1. cubic C₄H₁₂Br₄FeN (F4̄3m, #216): DD-RSH-CAM magnetic moment 0.23 μB/atom
2. tetragonal Ti₂Sc₄N (I4/mmm, #139): GGA-PBEsol magnetic moment 0.45 μB/atom
3. orthorhombic GaCo₄Mn₃ (Cmmm, #65): GGA-PBEsol magnetic moment 1.51 μB/atom
4. CrAl3 (I4/mmm): r²SCAN (remark: not the ground state) magnetic moment 0.65 μB/atom
5. rhombohedral FeMnBi₃Sb₃O₁₄ (R3̄m, #166): MS-PBEl (remark: not the ground state) magnetic moment 0.41 μB/atom
6. tetragonal Ag₄Cu₄Ru (I4/mmm, #139): SOGGA11 magnetic moment 0.03 μB/atom
7. orthorhombic RuTiBa₄O₈ (Cmmm, #65): rSCAN magnetic moment 0.14 μB/atom
8. trigonal FeCsO₆I (P312, #149), at a pressure of 5 GPa: rMGGAC magnetic moment 0.22 μB/atom
9. monoclinic HfVTiTaS₈ (P2/m, #10): HSE06+D3(BJ) magnetic moment 0.17 μB/atom
10. tetragonal Co₂Sr₂O₅ (P4/mmm, #123): PBEsol+U+SOC magnetic moment 0.74 μB/atom
11. cubic Cu₄CoZr (F4̄3m, #216): r²SCAN magnetic moment 0.20 μB/atom
12. cubic Sn₃Pu (Pm3̄m, #221): PBEsol+SOC (remark: not the ground state) magnetic moment 1.20 μB/atom
13. CoMn2TaO6 (P1): GGA-PBEsol magnetic moment 0.20 μB/atom
14. trigonal Pd₄Co₃Fe₃ (P3m1, #156): HSE12s magnetic moment 1.75 μB/atom
15. monoclinic Ni₂MnRhSe₈ (C2/m, #12), at a pressure of 2 GPa: r2SCAN+rVV10 (remark: not the ground state) magnetic moment 0.23 μB/atom
16. tetragonal NiFe₃Co₄ (P4̄m2, #115): GGA-PBEsol magnetic moment 1.80 μB/atom